First-principles data

PBEsol (partly with r2SCAN force constants) + T-matrix run on 3C-SiC in F-43m, Bi-on-C substitution, in the q = +1 charge state (remark: not checked against measurements; the defect's scattering is probably a little low; a charged defect's resonance can depend on the cell's size) finished: lowest resonance frequency of phonon scattering from scattering phase shifts, sharp and broad resonances alike = 2.9 THz